Simulation summary

Compound	Symmetry	Method	θD^el [K]
CaAg2	No. 191	r2SCAN	196.9
Mg5ZnS4Te2	No. 156	PBEsol	240.4